Simulation summary

Within DFT-LDA, the (100) face of Ru5Si3 (Pbam, #55) (13.0-Å-thick slab) is found to have a density of states within about 0.2 eV of the Fermi energy of 0.849 states/eV per atom.
Within GGA-PBE, the (110) face of Ru2Co3Si5 (P4/mmm, #123) (4.1-Å-thick slab) is found to have a density of states within about 0.2 eV of the Fermi energy of 0.636 states/eV per atom.